amorphous InGaZnO4 of low density (5.53 g/cm³), O atom (bonded to 3 Ga; to 3 Ga and 1 Zn without the defect; 3.30 Å from the defect) at an O vacancy holding two H (charge 0; as two H on metals; the missing O was bonded to 1 In, 1 Ga and 1 Zn; nearest metals Zn at 2.6 Å, In at 2.6 Å, Ga at 2.7 Å, Zn at 2.9 Å and Zn at 3.2 Å) by r²SCAN (remark: such values missed their lab check; a learned potential made the glass) -> ¹⁷O quadrupole coupling constant (C_Q) 4.43 MHz, EFG asymmetry parameter η 0.13